{"compound": "B2 AlRu", "system": "copper incorporated on the ruthenium sublattice, substitution level 1/16", "method": "revTPSS", "remark": "doubtful", "near-Fermi-level density of states (DOS, window half-width ≈ 0.4 eV) [states/eV per atom]": 0.660}